Calculated properties

Calculations on the reaction CH3N(C)CHCH* → CH3N(C)CHC* + H* on Al/Co-terminated CoAl(110) with harmonic transition-state theory on RPBE//rev-vdW-DF2 (remark: the program warned about an electronic state) yield a log10(k_f/s⁻¹) at 200 °C of 11.3, a log10(k_f/s⁻¹) at 300 °C of 11.7, a log10(k_f/s⁻¹) at 400 °C of 12.0 and a log₁₀(k_−1/s⁻¹), reverse step, per site with θ = 1 for each reacting adsorbate, T = 300 °C of 7.5.
Calculations on the surface step RhCl3* + Zn* → RhCl2* + ZnCl* on the (111) face of rhodium with harmonic transition-state theory on r2SCAN+rVV10//rev-vdW-DF2 (remark: the same calculation in rev-vdW-DF2 missed its lab check on barriers; the slab's lower magnetic state isn't used) yield a log10 of the forward rate constant in site⁻¹ s⁻¹ at 200 °C and unit coverages of 12.0, a log10 of the forward rate constant in site⁻¹ s⁻¹ at 300 °C and unit coverages of 12.1, a log10 of the forward rate constant in site⁻¹ s⁻¹ at 400 °C and unit coverages of 12.2 and a log₁₀(k_−1/s⁻¹), reverse step, per site with θ = 1 for each reacting adsorbate, T = 300 °C of 10.2.